DFT results

With PET-OMAD-S+D3(BJ) (machine-learned potential), we obtain for YTeI (space group No. 59) a heat of formation of -1.57 eV atom⁻¹. Calculations on PbAl₄ (space group No. 87) with PET-OMat-S (machine-learned potential) yield a heat of formation of 0.23 eV atom⁻¹. With HSE06, we obtain for MoV₃Ta₂ (space group No. 166) a heat of formation of -0.24 eV atom⁻¹. Calculations on Pt₂CsSe₃ (space group No. 166) with SCAN (remark: doubtful: it includes the strain energy of another functional's geometry) yield a heat of formation of -0.80 eV atom⁻¹. With MACE-MPA-0+D3(BJ) (machine-learned potential), we obtain for Zn₂Li₂AsP (space group No. 8) a heat of formation of -0.52 eV atom⁻¹. With LDA, we obtain for ordered Sr₀.₂₅Ca₀.₇₅S (space group No. 65) (remark: doubtful: it includes the strain energy of another functional's geometry) a heat of formation of -2.31 eV atom⁻¹. With HSE06, we obtain for ZnCu₂SiO₄ (space group No. 82) a heat of formation of -1.57 eV atom⁻¹. With rVV10, we obtain for CdAg₂SiSe₂Te₂ (space group No. 42) (remark: doubtful: it includes the strain energy of another functional's geometry) a heat of formation of -0.17 eV atom⁻¹.